Calculated properties

Crystal	Symmetry	Case	Theory	Result
trigonal thorium copper phosphide ThCu2P2	P-3m1, trigonal	-	scattering in proportion to the density of states in r²SCAN with spin-orbit coupling	Seebeck coefficient α (no doping, 600 K, 1/τ ∝ DOS) -38 uV/K; Seebeck coefficient at 600 K and an electron concentration of 10²¹ cm⁻³ with a scattering rate proportional to the density of states -18 uV/K; Seebeck coefficient α with DOS-proportional scattering at a p-type doping level of 10²¹ cm⁻³ and 600 K -8 uV/K
orthorhombic rubidium lead antimonide RbPbSb	Imm2, orthorhombic	temperature: 600	scattering in proportion to the density of states in r²SCAN with spin-orbit coupling	Seebeck coefficient α (no doping, 600 K, 1/τ ∝ DOS) 232 uV/K